Simulation summary

## TS of the oxidative addition RhH(PF<sub>3</sub>)<sub>3</sub>(g) + SiH<sub>2</sub>Cl<sub>2</sub>(g) → RhH(SiH<sub>2</sub>Cl)Cl(PF<sub>3</sub>)<sub>3</sub>(g), S = 0 pathway
ωB97X-D3(BJ) results
breaking Si–Cl bond length: 2.18 Å
MBO of the breaking Si–Cl bond: 0.82
length of the developing rhodium–silicon bond: 2.66 Å
MBO of the forming Rh–Si bond: 0.42
length of the developing rhodium–chlorine bond: 2.46 Å
MBO of the forming Rh–Cl bond: 0.50